Calculated properties

## Ga2SeS2 (I41md)
r²SCAN+rVV10 results
formation energy: -0.77 eV atom⁻¹